Calculated properties

r2SCAN+rVV10 predicts that layered hexagonal (held flat) AlN with Ga on 12.5% of the cation sites and Y on 12.5% of the cation sites (stress-free, one quasi-random Al36Ga6Y6N48 cell) (remark: the same calculation in HSE06 missed its lab check) has a computed band gap (counting any defect levels) of 2.86 eV.
HSE06 on r2SCAN+rVV10 geometries predicts that polar o-HfO2 co-doped on the cation sublattice with Mg (6.25%) and Nb (12.5%) (stress-free, one quasi-random Hf26Nb4Mg2O64 cell) (remark: not checked against measurements) has a computed band gap (counting any defect levels) of 4.30 eV.
HSE06 on r2SCAN+rVV10 geometries gives polar orthorhombic (Pca21) HfO2 with S on 3.12% of the anion sites (stress-free, Hf32O62S2 cell, lowest unconstrained path found for polarization reversal in 32 formula units) (remark: the saddle is unconfirmed) a computed band gap (at the transition state) of 4.30 eV.
HSE gives (Mg, Mo) co-doped monoclinic HfO2 (P21/c) with 6.25% Mg and 6.25% Mo on the cation sites (stress-free, one quasi-random Hf28Mg2Mo2O64 cell) (remark: not checked against measurements) a computed band gap (counting any defect levels) of 3.21 eV.
HSE gives (Al, V)-codoped t-ZrO2 (P42/nmc) with dopants on 3.12% and 3.12% of cation sites, respectively (stress-free, one quasi-random Zr30AlVO64 cell) (remark: not checked against measurements) a computed band gap (counting any defect levels) of 4.02 eV.
r²SCAN predicts that antipolar Pbca-ZrO2 with 6.25% of the host cations replaced by magnesium and 12.5% by tantalum (stress-free, one quasi-random Zr26Ta4Mg2O64 cell) (remark: not checked against measurements) has a computed band gap (counting any defect levels) of 3.73 eV.
r2SCAN+rVV10 predicts that HfO2 + 6.25 at.% La (cation basis), orthorhombic Pbca, antipolar, with 1.56% of O sites empty to balance the dopant charge (clamped to the polar phase's (111) plane at -1% biaxial strain, in its own lowest orientation, one quasi-random Hf30La2O63 cell) (remark: not checked against measurements) has a computed band gap (counting any defect levels) of 4.03 eV.
HSE06 on r2SCAN+rVV10 geometries predicts that polar orthorhombic (Pca21) HfO2 with Sr on 3.12% of the cation sites, compensating vacancies on 1.56% of the O sites and uncompensated vacancies on 1.56% of the O sites (stress-free, one quasi-random Hf31SrO62 cell, uniform polarization reversal with the polar and spacer layers swapping roles) (remark: another path to the same state is lower) has a computed band gap (at the transition state) of 2.42 eV.
HSE06 on r2SCAN+rVV10 geometries gives magnesium and silicon co-doped GaN, hexagonal BN-like polymorph with planarity enforced, 16.7% and 16.7% of cation sites respectively (clamped to the wurtzite phase's (0001) plane at +2% biaxial strain, one quasi-random Ga32Mg8Si8N48 cell) (remark: this method missed its lab check) a computed band gap (counting any defect levels) of 2.87 eV.
HSE06 on r2SCAN+rVV10 geometries gives few-layer WS2 (N = 6) with AbA BcB CaC BcB AbA BcB stacking (sites lettered from the bottom, anions in capitals) (remark: not checked against measurements) a computed band gap of 1.64 eV.
HSE06 on r2SCAN+rVV10 geometries predicts that ZrO2 + 3.12 at.% Be (cation basis), orthorhombic Pbca, antipolar, with 1.56% of O sites empty to balance the dopant charge (clamped to the polar phase's (001) plane at +2% biaxial strain, in its own lowest orientation, one quasi-random Zr31BeO63 cell) (remark: not checked against measurements) has a computed band gap (counting any defect levels) of 5.29 eV.
rev-vdW-DF2 with spin-orbit coupling gives an antiparallel bilayer of CdI2-type ZnBr2 on GaSe in AbbA CbA stacking (sites lettered from the bottom, anions in capitals, strained to a common lattice) (remark: not checked against measurements) a computed band gap of 1.78 eV.